Calculated properties

BrCuTe2 (P21/c), (010) slab, 9.6 Å thick | GGA-PBE | electron affinity (EA): 5.2 eV